Calculated properties

Substitutional hafnium on the gallium site in cubic GaSb (N_defect = 1e20 cm^-3, charge state +1, free-carrier scattering omitted) was studied in r2SCAN + T-matrix and Boltzmann transport (remark: this method missed its lab check on dopants that give free carriers), where its avg. phonon-defect scattering rate (ΔM only, f = 0.5 THz) equals 0.052 ns⁻¹, its avg. phonon-defect scattering rate (ΔM only, f = 1 THz) equals 2.0 ns⁻¹, its avg. phonon-defect scattering rate (ΔM only, f = 1.5 THz) equals 38 ns⁻¹, its avg. phonon-defect scattering rate (ΔM only, f = 2 THz) equals 17 ns⁻¹ and its avg. phonon-defect scattering rate (ΔM only, f = 3 THz) equals 3.5 ns⁻¹.
Strontium at a substitutional site in cubic diamond (C) (charge state +1, 3 unpaired electrons, free-carrier scattering neglected, defect concentration 1 × 10²⁰ cm⁻³) was studied in PBEsol (partly with r2SCAN force constants) + T-matrix and Boltzmann transport (remark: the same calculation in r2SCAN missed its lab check on dopants that give free carriers; leaves out scattering by the defect's spin or reorientation; from a small supercell, whose images affect the defect strongly), where its avg. phonon-defect scattering rate (ΔM only, f = 4 THz) equals 2.7 ns⁻¹, its avg. phonon-defect scattering rate (ΔM only, f = 6 THz) equals 31 ns⁻¹, its avg. phonon-defect scattering rate (ΔM only, f = 8 THz) equals 440 ns⁻¹, its avg. phonon-defect scattering rate (ΔM only, f = 12 THz) equals 140 ns⁻¹, its avg. phonon-defect scattering rate (ΔM only, f = 16 THz) equals 65 ns⁻¹ and its avg. phonon-defect scattering rate (ΔM only, f = 24 THz) equals 79 ns⁻¹.
Within PBEsol (partly with r2SCAN force constants) + T-matrix and Boltzmann transport, Cr on Al's site in zinc-blende AlAs [F-43m] (charge -1, 4 unpaired electrons, no free-carrier scattering, 1e20 defects/cm³) (remark: the same calculation in r2SCAN missed its lab check on dopants that give free carriers; leaves out scattering by the defect's spin or reorientation; from a small supercell, whose images affect the defect strongly; sensitive to a small gap between the defect's levels) is found to have an avg. phonon-defect scattering rate (ΔM only, f = 0.5 THz) of 0.0023 ns⁻¹, an avg. phonon-defect scattering rate (ΔM only, f = 1 THz) of 0.044 ns⁻¹, an avg. phonon-defect scattering rate (ΔM only, f = 1.5 THz) of 0.34 ns⁻¹, an avg. phonon-defect scattering rate (ΔM only, f = 2 THz) of 2.7 ns⁻¹, an avg. phonon-defect scattering rate (ΔM only, f = 3 THz) of 7.5 ns⁻¹ and an avg. phonon-defect scattering rate (ΔM only, f = 4 THz) of 5.7 ns⁻¹.
Rh on Si's site in β-Si3N4 [P63/m] (charge +1, no free-carrier scattering, 1e20 defects/cm³) was studied in r2SCAN + T-matrix and Boltzmann transport (remark: this method missed its lab check on dopants that give free carriers; this method makes the pure crystal's conductivity far too high), where its avg. phonon-defect scattering rate (ΔM only, f = 2 THz) equals 1.1 ns⁻¹, its avg. phonon-defect scattering rate (ΔM only, f = 3 THz) equals 10 ns⁻¹, its avg. phonon-defect scattering rate (ΔM only, f = 4 THz) equals 38 ns⁻¹, its avg. phonon-defect scattering rate (ΔM only, f = 6 THz) equals 180 ns⁻¹, its avg. phonon-defect scattering rate (ΔM only, f = 8 THz) equals 91 ns⁻¹ and its avg. phonon-defect scattering rate (ΔM only, f = 12 THz) equals 63 ns⁻¹.